Calculated properties

Formula	Case	Functional	Remark	Quadrupole coupling C_Q of ⁶⁷Zn [MHz]	Field-gradient asymmetry η
amorphous InGaZnO4 of low density (5.53 g/cm³)	Zn atom (neighbours O at 1.90, 1.98 and 2.05 Å; H at 1.63 Å; nearest metal In at 3.26 Å; 1.63 Å from the defect) at an O vacancy holding two H (charge 0; as two H on metals; the missing O was bonded to 1 In, 1 Ga and 1 Zn; nearest metals Zn at 2.6 Å, In at 2.6 Å, Ga at 2.7 Å, Zn at 2.9 Å and Zn at 3.2 Å)	LAK on r2SCAN geometries	such values missed their lab check; a learned potential made the glass	-15.0	0.86